Calculated properties

Ga3Al3N4P2 [P3m1] was studied in HSE06, where its DOS near EF (about ±0.4 eV) equals 0.024 states/eV per atom.